tetragonal CdHgS4Zn2 (space group I-4) by r2SCAN => energy of formation -0.73 eV per atom
tetragonal Cr2N (space group P42/mnm) by SevenNet-l3i5 (machine-learned potential) => energy of formation -0.49 eV per atom [experiment: Cr2N (P-31m): formation enthalpy -125.52 kJ/mol, or -0.43364 eV/atom (298 K)]
monoclinic C3Nb2Zr2 (space group C2/m) by PBEsol => energy of formation -0.81 eV per atom
AuZn2Ga (space group P4/mmm) by PET-OMAD-S (machine-learned potential) => energy of formation -0.12 eV per atom
orthorhombic C16H8Se3 (space group P212121) by rVV10 => energy of formation 0.07 eV per atom
CAtN (space group R3m) by r2SCAN+D3(BJ) => energy of formation 0.42 eV per atom
trigonal MoP2V (space group P3m1) by r2SCAN => energy of formation -0.76 eV per atom
triclinic Cu2In2MgS5 (space group P1), chemically ordered, P1 by PET-OMat-S (machine-learned potential) => energy of formation -0.65 eV per atom
tetragonal FeMn4Ta5 (space group P4/mmm) by PET-OMat-S (machine-learned potential) => energy of formation -0.27 eV per atom
tetragonal H4IN (space group P4/nmm) by PET-OMAD-S+D3(BJ) (machine-learned potential) => energy of formation -0.65 eV per atom [experiment: H4IN (Fm-3m): formation enthalpy -201.4 kJ/mol (298 K)]
In6AlAs2Sb5 (space group Cm) by r2SCAN => energy of formation -0.28 eV per atom
NaHgN3O6 (space group R3) by LDA (remark: doubtful: it includes the strain energy of another functional's geometry) => energy of formation -0.83 eV per atom
Pb3Zn2S4Se (space group R3m) by MACE-MPA-0+D3(BJ) (machine-learned potential) => energy of formation -0.54 eV per atom
monoclinic Cd2O4Sn (space group C2/m) by MACE-MPA-0 (machine-learned potential) => energy of formation -1.41 eV per atom
Zr2Pt6B (space group Fm-3m) by HSE06 (remark: doubtful: it includes the strain energy of another functional's geometry) => energy of formation -0.89 eV per atom
V2Se5 (space group Pmmn) by rev-vdW-DF2 (remark: doubtful: it includes the strain energy of another functional's geometry) => energy of formation -0.31 eV per atom